Within r2SCAN with spin–orbit coupling, n-type conduction in Cu₂InAlSe₂S₂ (P1) (remark: The undoped crystal's own electrons and holes change the coefficient by 10 μV/K or more up to 10¹⁸ per cm³ at 900 K, and the second set's often at heavier doping and lower temperature too. Those values hang on the gap, and on giving electrons and holes the same relaxation time. r2SCAN usually makes a gap too narrow. HSE06 gives these bands a gap of 1.71 eV) is found to have a maximum power factor per unit relaxation time (PF/τ) at 300 K of 1.5 ×10¹⁰ W/(m K² s), a maximum power factor per unit relaxation time (PF/τ) at 600 K of 4.2 ×10¹⁰ W/(m K² s) and a maximum power factor per unit relaxation time (PF/τ) at 900 K of 7.9 ×10¹⁰ W/(m K² s).
Within r2SCAN with spin–orbit coupling, valence-band holes in Be₂TeS (I4̄2d) is found to have a maximum power factor per unit relaxation time (PF/τ) at 300 K of 9.2 ×10¹⁰ W/(m K² s), a maximum power factor per unit relaxation time (PF/τ) at 600 K of 29 ×10¹⁰ W/(m K² s) and a maximum power factor per unit relaxation time (PF/τ) at 900 K of 50 ×10¹⁰ W/(m K² s).
Within HSE06 with spin–orbit coupling, n-type conduction in alpha-UOF₄ (remark: The electrons are so heavy that they may hop rather than move in bands, which the calculation assumes) is found to have a maximum power factor per unit relaxation time (PF/τ) at 300 K of 2.0 ×10¹⁰ W/(m K² s), a maximum power factor per unit relaxation time (PF/τ) at 600 K of 2.0 ×10¹⁰ W/(m K² s) and a maximum power factor per unit relaxation time (PF/τ) at 900 K of 1.9 ×10¹⁰ W/(m K² s).
Within HSE06 with spin–orbit coupling, n-type conduction in CuAsS₂ (Pnma) is found to have a maximum power factor per unit relaxation time (PF/τ) at 300 K of 28 ×10¹⁰ W/(m K² s), a maximum power factor per unit relaxation time (PF/τ) at 600 K of 47 ×10¹⁰ W/(m K² s) and a maximum power factor per unit relaxation time (PF/τ) at 900 K of 60 ×10¹⁰ W/(m K² s).
Electrons in Sr2NF (Fd-3m) was studied in r2SCAN with spin–orbit coupling, where its maximum power factor per unit relaxation time (PF/τ) at 300 K equals 2.5 ×10¹⁰ W/(m K² s), its maximum power factor per unit relaxation time (PF/τ) at 600 K equals 11 ×10¹⁰ W/(m K² s) and its maximum power factor per unit relaxation time (PF/τ) at 900 K equals 27 ×10¹⁰ W/(m K² s).
Within r2SCAN with spin–orbit coupling, electrons in Cs3HSe2O8 (C2/m) is found to have a maximum power factor per unit relaxation time (PF/τ) at 300 K of 3.0 ×10¹⁰ W/(m K² s), a maximum power factor per unit relaxation time (PF/τ) at 600 K of 8.2 ×10¹⁰ W/(m K² s) and a maximum power factor per unit relaxation time (PF/τ) at 900 K of 14 ×10¹⁰ W/(m K² s).
Within r2SCAN with spin–orbit coupling, valence-band holes in SrCaAl₂Si₂N₆ (P1) is found to have a maximum power factor per unit relaxation time (PF/τ) at 300 K of 7.2 ×10¹⁰ W/(m K² s), a maximum power factor per unit relaxation time (PF/τ) at 600 K of 17 ×10¹⁰ W/(m K² s) and a maximum power factor per unit relaxation time (PF/τ) at 900 K of 27 ×10¹⁰ W/(m K² s).
Within r2SCAN with spin–orbit coupling, holes in BiTaO4 (Pnna) is found to have a maximum power factor per unit relaxation time (PF/τ) at 300 K of 12 ×10¹⁰ W/(m K² s), a maximum power factor per unit relaxation time (PF/τ) at 600 K of 25 ×10¹⁰ W/(m K² s) and a maximum power factor per unit relaxation time (PF/τ) at 900 K of 33 ×10¹⁰ W/(m K² s).
Holes in ScInS2 (R3m) was studied in HSE06 with spin–orbit coupling, where its maximum power factor per unit relaxation time (PF/τ) at 300 K equals 3.5 ×10¹⁰ W/(m K² s), its maximum power factor per unit relaxation time (PF/τ) at 600 K equals 9.2 ×10¹⁰ W/(m K² s) and its maximum power factor per unit relaxation time (PF/τ) at 900 K equals 16 ×10¹⁰ W/(m K² s).
Within r2SCAN with spin–orbit coupling, electrons in ZnZrNb2O8 (P2) is found to have a maximum power factor per unit relaxation time (PF/τ) at 300 K of 15 ×10¹⁰ W/(m K² s), a maximum power factor per unit relaxation time (PF/τ) at 600 K of 24 ×10¹⁰ W/(m K² s) and a maximum power factor per unit relaxation time (PF/τ) at 900 K of 27 ×10¹⁰ W/(m K² s).
Electrons in Ge2OF4 (Cc) was studied in HSE06 with spin–orbit coupling, where its maximum power factor per unit relaxation time (PF/τ) at 300 K equals 6.8 ×10¹⁰ W/(m K² s), its maximum power factor per unit relaxation time (PF/τ) at 600 K equals 15 ×10¹⁰ W/(m K² s) and its maximum power factor per unit relaxation time (PF/τ) at 900 K equals 22 ×10¹⁰ W/(m K² s).
Within HSE06 with spin–orbit coupling, valence-band holes in SrZr(PO₄)₂ (P1̄) is found to have a maximum power factor per unit relaxation time (PF/τ) at 300 K of 6.5 ×10¹⁰ W/(m K² s), a maximum power factor per unit relaxation time (PF/τ) at 600 K of 13 ×10¹⁰ W/(m K² s) and a maximum power factor per unit relaxation time (PF/τ) at 900 K of 15 ×10¹⁰ W/(m K² s).
Within HSE06 with spin–orbit coupling, n-type conduction in PbSn₃Te₄ (Cmmm) is found to have a maximum power factor per unit relaxation time (PF/τ) at 300 K of 16 ×10¹⁰ W/(m K² s), a maximum power factor per unit relaxation time (PF/τ) at 600 K of 69 ×10¹⁰ W/(m K² s) and a maximum power factor per unit relaxation time (PF/τ) at 900 K of 140 ×10¹⁰ W/(m K² s).
Valence-band holes in SrTa₄O₁₁ (P6₃22) was studied in r2SCAN with spin–orbit coupling, where its maximum power factor per unit relaxation time (PF/τ) at 300 K equals 8.4 ×10¹⁰ W/(m K² s), its maximum power factor per unit relaxation time (PF/τ) at 600 K equals 17 ×10¹⁰ W/(m K² s) and its maximum power factor per unit relaxation time (PF/τ) at 900 K equals 19 ×10¹⁰ W/(m K² s).
Valence-band holes in matlockite (PbClF) was studied in r2SCAN with spin–orbit coupling, where its maximum power factor per unit relaxation time (PF/τ) at 300 K equals 33 ×10¹⁰ W/(m K² s), its maximum power factor per unit relaxation time (PF/τ) at 600 K equals 55 ×10¹⁰ W/(m K² s) and its maximum power factor per unit relaxation time (PF/τ) at 900 K equals 68 ×10¹⁰ W/(m K² s).
Valence-band holes in In₇AlP₈ (F4̄3m) was studied in HSE06 with spin–orbit coupling, where its maximum S²σ/τ at 300 K for abs(S) ≥ 100 μV/K equals 14 ×10¹⁰ W/(m K² s).
Within r2SCAN with spin–orbit coupling, n-type conduction in Mg₃HgSe₄ (P4̄3m) is found to have a maximum S²σ/τ at 600 K for abs(S) ≥ 100 μV/K of 4.6 ×10¹⁰ W/(m K² s) and a maximum S²σ/τ at 900 K for abs(S) ≥ 100 μV/K of 10 ×10¹⁰ W/(m K² s).
Within HSE06 with spin–orbit coupling, valence-band holes in LuCuO₂ (P6₃/mmc) is found to have a maximum power factor per unit relaxation time (PF/τ) at 300 K of 34 ×10¹⁰ W/(m K² s), a maximum power factor per unit relaxation time (PF/τ) at 600 K of 61 ×10¹⁰ W/(m K² s) and a maximum power factor per unit relaxation time (PF/τ) at 900 K of 79 ×10¹⁰ W/(m K² s).
Within HSE06 with spin–orbit coupling, holes in As2TeSe2 (R3m) is found to have a maximum power factor per unit relaxation time (PF/τ) at 300 K of 25 ×10¹⁰ W/(m K² s), a maximum power factor per unit relaxation time (PF/τ) at 600 K of 61 ×10¹⁰ W/(m K² s) and a maximum power factor per unit relaxation time (PF/τ) at 900 K of 95 ×10¹⁰ W/(m K² s).
N-type conduction in cubic LaH₃ was studied in r2SCAN with spin–orbit coupling (remark: The undoped crystal's own electrons and holes change the coefficient by 10 μV/K or more up to 10¹⁹ per cm³ at 300 K, up to 10²⁰ at 600 K and up to 10²⁰ at 900 K, and the second set's often at heavier doping and lower temperature too. Those values, of which some even have their sign reversed, hang on the gap, and on giving electrons and holes the same relaxation time. r2SCAN usually makes a gap too narrow. HSE06 gives these bands a gap of 0.21 eV), where its maximum S²σ/τ at 300 K for abs(S) ≥ 100 μV/K equals 26 ×10¹⁰ W/(m K² s).
Valence-band holes in Sr₃CaTe₄ (Cmmm) was studied in r2SCAN with spin–orbit coupling, where its maximum power factor per unit relaxation time (PF/τ) at 300 K equals 5.3 ×10¹⁰ W/(m K² s), its maximum power factor per unit relaxation time (PF/τ) at 600 K equals 14 ×10¹⁰ W/(m K² s) and its maximum power factor per unit relaxation time (PF/τ) at 900 K equals 25 ×10¹⁰ W/(m K² s).
Within HSE06 with spin–orbit coupling, valence-band holes in CaPdTe (P6₃/mmc) is found to have a maximum S²σ/τ at 300 K for abs(S) ≥ 100 μV/K of 1.8 ×10¹⁰ W/(m K² s), a maximum S²σ/τ at 600 K for abs(S) ≥ 100 μV/K of 9.8 ×10¹⁰ W/(m K² s) and a maximum S²σ/τ at 900 K for abs(S) ≥ 100 μV/K of 22 ×10¹⁰ W/(m K² s).
Within r2SCAN with spin–orbit coupling, n-type conduction in CuScTiS₄ (Imma) (remark: The undoped crystal's own electrons and holes change the coefficient by 10 μV/K or more up to 10²⁰ per cm³ at 300 K, up to 10²⁰ at 600 K and up to 10²¹ at 900 K, and the second set's often at heavier doping and lower temperature too. Those values, of which some even have their sign reversed, hang on the overlap, and on giving electrons and holes the same relaxation time. r2SCAN can close a real gap. HSE06 gives these bands a gap of 0.34 eV) is found to have a maximum S²σ/τ at 600 K for abs(S) ≥ 100 μV/K of 18 ×10¹⁰ W/(m K² s).
Electrons in K2AgP (Cmcm) was studied in HSE06 with spin–orbit coupling, where its maximum S²σ/τ at 300 K for abs(S) ≥ 100 μV/K equals 3.6 ×10¹⁰ W/(m K² s), its maximum S²σ/τ at 600 K for abs(S) ≥ 100 μV/K equals 11 ×10¹⁰ W/(m K² s) and its maximum S²σ/τ at 900 K for abs(S) ≥ 100 μV/K equals 26 ×10¹⁰ W/(m K² s).